Calculated properties

r2SCAN meta-GGA gives Cs_i in CDO (SiCOH), CH3/Si = 2/3 (charge +1, mean over cells' lowest sites) (remark: this method missed its lab check; the glass is a bond-switching model) a nearest-neighbor distance of Cs of 3.01 angstrom. r2SCAN meta-GGA predicts that Cs interstitial in a-Al₂O₃ (charge +1, mean over cells' lowest sites) (remark: this method missed its lab check; a learned potential made the glass) has a nearest-neighbor distance of Cs of 2.69 angstrom.